crystal	symmetry	functional	result
LaP	P63/mmc	r2SCAN+rVV10	plasma frequency 1.13 eV; rms Fermi velocity 4.51 ×10⁵ m/s; resistivity times mean free path 186 ×10⁻¹⁶ Ω m²; lowest plasma frequency 0.60 eV; highest plasma frequency 1.77 eV; resistivity times mean free path along best axis 84.2 ×10⁻¹⁶ Ω m²
Al3C	R-3m	r2SCAN meta-GGA	plasma frequency 6.90 eV; rms Fermi velocity 10.1 ×10⁵ m/s; resistivity times mean free path 11.2 ×10⁻¹⁶ Ω m²; lowest plasma frequency 5.44 eV; highest plasma frequency 7.53 eV; resistivity times mean free path along best axis 10.1 ×10⁻¹⁶ Ω m²
Zr3Cu2	P4/mmm	r2SCAN meta-GGA	plasma frequency 3.69 eV; rms Fermi velocity 3.90 ×10⁵ m/s; resistivity times mean free path 15.2 ×10⁻¹⁶ Ω m²; lowest plasma frequency 2.72 eV; highest plasma frequency 4.09 eV; resistivity times mean free path along best axis 12.1 ×10⁻¹⁶ Ω m²
ordered Cu2Se2.5S0.5	Pmmn	r2SCAN meta-GGA	plasma frequency 3.01 eV; rms Fermi velocity 3.16 ×10⁵ m/s; resistivity times mean free path 18.2 ×10⁻¹⁶ Ω m²; lowest plasma frequency 2.71 eV; highest plasma frequency 3.40 eV; resistivity times mean free path along best axis 15.4 ×10⁻¹⁶ Ω m²
Zr3Al	Pm-3n	r2SCAN meta-GGA	plasma frequency 3.49 eV; rms Fermi velocity 3.37 ×10⁵ m/s; resistivity times mean free path 15.3 ×10⁻¹⁶ Ω m²; spin polarisation of current 14 %
CaLaRu2Si4	Pm	r2SCAN meta-GGA	plasma frequency 3.08 eV; rms Fermi velocity 4.52 ×10⁵ m/s; resistivity times mean free path 25.5 ×10⁻¹⁶ Ω m²; lowest plasma frequency 1.99 eV; highest plasma frequency 3.66 eV; resistivity times mean free path along best axis 18.1 ×10⁻¹⁶ Ω m²
Sr2RhPdN	P4/mmm	r2SCAN meta-GGA	plasma frequency 4.08 eV; rms Fermi velocity 6.16 ×10⁵ m/s; resistivity times mean free path 19.6 ×10⁻¹⁶ Ω m²; lowest plasma frequency 1.45 eV; highest plasma frequency 6.77 eV; resistivity times mean free path along best axis 7.48 ×10⁻¹⁶ Ω m²
Ti2VGaC	P4/mmm	r2SCAN meta-GGA	plasma frequency 1.17 eV; rms Fermi velocity 1.74 ×10⁵ m/s; resistivity times mean free path 65.8 ×10⁻¹⁶ Ω m²; lowest plasma frequency 1.09 eV; highest plasma frequency 1.32 eV; resistivity times mean free path along best axis 49.8 ×10⁻¹⁶ Ω m²
YB	Cmcm	r2SCAN+rVV10	plasma frequency 4.52 eV; rms Fermi velocity 4.87 ×10⁵ m/s; resistivity times mean free path 12.3 ×10⁻¹⁶ Ω m²; lowest plasma frequency 3.60 eV; highest plasma frequency 5.72 eV; resistivity times mean free path along best axis 8.16 ×10⁻¹⁶ Ω m²
Sc7In3N2	Cmmm	r2SCAN meta-GGA	plasma frequency 2.07 eV; rms Fermi velocity 2.54 ×10⁵ m/s; resistivity times mean free path 30.2 ×10⁻¹⁶ Ω m²; lowest plasma frequency 1.75 eV; highest plasma frequency 2.35 eV; resistivity times mean free path along best axis 24.2 ×10⁻¹⁶ Ω m²
Ni5Cu	Cmmm	r2SCAN meta-GGA	plasma frequency 5.96 eV; rms Fermi velocity 3.54 ×10⁵ m/s; resistivity times mean free path 7.16 ×10⁻¹⁶ Ω m²; lowest plasma frequency 5.81 eV; highest plasma frequency 6.22 eV; resistivity times mean free path along best axis 6.46 ×10⁻¹⁶ Ω m²
IrAgZn2	Fm-3m	r2SCAN meta-GGA	plasma frequency 7.22 eV; rms Fermi velocity 9.47 ×10⁵ m/s; resistivity times mean free path 9.35 ×10⁻¹⁶ Ω m²
Nb2Ru3Zn2	C2/m	r2SCAN meta-GGA	plasma frequency 3.03 eV; rms Fermi velocity 3.29 ×10⁵ m/s; resistivity times mean free path 20.3 ×10⁻¹⁶ Ω m²; lowest plasma frequency 2.70 eV; highest plasma frequency 3.61 eV; resistivity times mean free path along best axis 14.5 ×10⁻¹⁶ Ω m²
La2PdP2	P6_3/mmc	r2SCAN meta-GGA	plasma frequency 1.43 eV; rms Fermi velocity 2.94 ×10⁵ m/s; resistivity times mean free path 78.0 ×10⁻¹⁶ Ω m²; lowest plasma frequency 0.82 eV; highest plasma frequency 1.65 eV; resistivity times mean free path along best axis 61.4 ×10⁻¹⁶ Ω m²
LaRh3Zn2	P6/mmm	r2SCAN meta-GGA	plasma frequency 4.28 eV; rms Fermi velocity 5.03 ×10⁵ m/s; resistivity times mean free path 14.6 ×10⁻¹⁶ Ω m²; lowest plasma frequency 3.46 eV; highest plasma frequency 5.57 eV; resistivity times mean free path along best axis 9.43 ×10⁻¹⁶ Ω m²
SrFe4Sn6	Fmm2	r2SCAN meta-GGA	plasma frequency 3.25 eV; rms Fermi velocity 4.74 ×10⁵ m/s; resistivity times mean free path 25.2 ×10⁻¹⁶ Ω m²; lowest plasma frequency 2.99 eV; highest plasma frequency 3.43 eV; resistivity times mean free path along best axis 23.3 ×10⁻¹⁶ Ω m²
SrNi3	Pmmn	r2SCAN meta-GGA	plasma frequency 3.67 eV; rms Fermi velocity 3.80 ×10⁵ m/s; resistivity times mean free path 16.5 ×10⁻¹⁶ Ω m²; lowest plasma frequency 1.45 eV; highest plasma frequency 4.62 eV; resistivity times mean free path along best axis 10.5 ×10⁻¹⁶ Ω m²
Ca3Rh4P4	I-43m	r2SCAN meta-GGA	plasma frequency 3.02 eV; rms Fermi velocity 3.08 ×10⁵ m/s; resistivity times mean free path 18.5 ×10⁻¹⁶ Ω m²
WPdB	Cmcm	r2SCAN meta-GGA	plasma frequency 5.13 eV; rms Fermi velocity 5.53 ×10⁵ m/s; resistivity times mean free path 11.9 ×10⁻¹⁶ Ω m²; lowest plasma frequency 3.75 eV; highest plasma frequency 6.10 eV; resistivity times mean free path along best axis 8.36 ×10⁻¹⁶ Ω m²
Ti6O	P-31c	r2SCAN meta-GGA	plasma frequency 2.14 eV; rms Fermi velocity 2.22 ×10⁵ m/s; resistivity times mean free path 25.0 ×10⁻¹⁶ Ω m²; lowest plasma frequency 2.09 eV; highest plasma frequency 2.24 eV; resistivity times mean free path along best axis 22.3 ×10⁻¹⁶ Ω m²
Ti3NbMo	C2/m	r2SCAN meta-GGA	plasma frequency 3.57 eV; rms Fermi velocity 2.68 ×10⁵ m/s; resistivity times mean free path 11.1 ×10⁻¹⁶ Ω m²; lowest plasma frequency 2.43 eV; highest plasma frequency 4.62 eV; resistivity times mean free path along best axis 6.94 ×10⁻¹⁶ Ω m²
Ti6CuAl	P-6m2	r2SCAN meta-GGA	plasma frequency 1.33 eV; rms Fermi velocity 1.25 ×10⁵ m/s; resistivity times mean free path 37.9 ×10⁻¹⁶ Ω m²; lowest plasma frequency 1.30 eV; highest plasma frequency 1.37 eV; resistivity times mean free path along best axis 35.4 ×10⁻¹⁶ Ω m²
SrAg2AlSe4	I222	r2SCAN+rVV10	plasma frequency 2.15 eV; rms Fermi velocity 3.46 ×10⁵ m/s; resistivity times mean free path 42.0 ×10⁻¹⁶ Ω m²; lowest plasma frequency 1.91 eV; highest plasma frequency 2.43 eV; resistivity times mean free path along best axis 32.8 ×10⁻¹⁶ Ω m²
SrPd5In7	Imm2	r2SCAN meta-GGA	plasma frequency 3.74 eV; rms Fermi velocity 4.93 ×10⁵ m/s; resistivity times mean free path 18.7 ×10⁻¹⁶ Ω m²; lowest plasma frequency 3.30 eV; highest plasma frequency 4.29 eV; resistivity times mean free path along best axis 15.8 ×10⁻¹⁶ Ω m²